Calculated properties

With r2SCAN, we obtain for Si substituting for Ni in L12 Ni3Fe in Pm-3m (1 in 24) a substitution energy of -0.46 eV.

With PBEsol, we obtain for Sb_Mo (site 3 of 4) in triclinic Mo₄TaSe₁₀ in P1, triclinic (1 in every 8 substituted) (remark: doubtful: it includes the strain energy of another functional's geometry) a substitution energy of 3.48 eV.